Calculated properties

At the transition-state theory on rev-vdW-DF2//r2SCAN+rVV10 level, the reaction Mo(PhEt)2 → Mo(PhEt)* + PhEt (Mo(PhEt)2 = bis(ethylbenzene)molybdenum) on methylated a-SiO2 slab modeling SiOCH, bearing 2.8 Si-CH3 groups and 1.4 OH groups per nm² (1.45 nm² cell, gas at 10 Pa) (remark: not checked against measurements; one patch of a glass that a learned potential made; the slab may have a lower form) shows an Arrhenius desorption energy E_des of the gaseous product, T = 250 °C of 0.52 eV and a lg(k_des/s⁻¹) for gaseous product desorption, T = 250 °C of 12.8.

According to transition-state theory on ωB97M-V//r2SCAN+rVV10, HfCl4 adsorbed on a full inhibitor layer of (dimethylamino)trimethylsilane (bound by SiMe3(NMe2) + H* → SiC3H9* + C2H7N; 3.1 per nm²), less one molecule per cell, on hydroxylated monoclinic HfO2(-111), with 2.3 terminal OH and 2.3 bridging OH per nm² (1.31 nm² cell, gas at 10 Pa) (remark: not checked against measurements; the reference layer relaxed to a lower form; with estimated vibrations) has a base-10 logarithm of the equilibrium fractional coverage of the intact adsorbate at 250 °C, without reactions of 0.0.

At the r2SCAN+rVV10 level, the reaction Ru(EtCp)2 → C14H17Ru* + H* (by C-H scission, with the H going to the surface's O; Ru(EtCp)2 = bis(ethylcyclopentadienyl)ruthenium) on (110)-oriented W with a (2×1) superstructure of O in threefold hollows (one O per two surface W atoms) (1.13 nm² cell) (remark: this method missed its lab check on barriers) shows a ΔE‡ (from the adsorbed state) of 0.47 eV and a TS energy relative to separated reactants of -0.58 eV.

At the r2SCAN+rVV10 level, the reaction GaCl3 → GaCl2* + Cl* at a full inhibitor layer of butanethiol (bound by BuSH → C4H9S* + ½ H2; 5.6 per nm²) on bare TiN(100) (1.78 nm² cell) (remark: not checked against measurements; other bonds change too; the inhibitors move aside, over an unknown barrier; the reference layer relaxed to a lower form) shows a ΔE, separated reactants → adsorbed products of 0.51 eV.

According to r2SCAN+rVV10, dicarbonyl(cyclopentadienyl)cobalt adsorbed on a full inhibitor layer of acetylacetone (enol) (bound by Hacac → C5H7O2* + ½ H2; 2.7 per nm²), less one molecule per cell, on bare Cu(111) surface (1.48 nm² cell) (remark: not checked against measurements; the inhibitors move aside, over an unknown barrier) has an adsorption energy for molecular (undissociated) adsorption, negative if favorable of -1.25 eV.

According to rev-vdW-DF2//r2SCAN+rVV10, the reaction [C3H5O]* + HfCl4 → Cl* + [C3H5O]HfCl3* at a full inhibitor layer of acetone (bound by acetone → C3H5O* + ½ H2; 4.4 per nm²) on bare Ru(0001) surface (1.57 nm² cell) (remark: not checked against measurements) has a ΔE, separated reactants → adsorbed products of -0.83 eV.